DFT results

[PET-OMAD-S (machine-learned potential)] La2AgZnSb4 [P-4m2]: average volume per atom = 25.2 Å³/atom